{"formula": "BaScCuTe2Se", "sg": "Cmc2_1", "xc": "MS1", "remark": "doubtful: it includes the strain energy of another functional's geometry", "E_f [eV atom⁻¹]": -1.35}